Calculated properties

Compound & Symmetry & Theory & V/N [Å³ per atom] \\
\hline
tetragonal Hf2 Ti7 Zn10 Zr1 & I4mm & r2SCAN meta-GGA & 16.0 \\